1. LiInO2 in I41/amd: r²SCAN with independent particles and HSE06's gap, where absorption reaches 1 per μm (remark: by direct transitions alone, 0.82 eV above the indirect gap) threshold energy hν for an absorption coefficient of 1 per micron 4.44 eV
2. RbAgZrS3 in P21/m: r²SCAN+rVV10 formation energy -1.39 eV per atom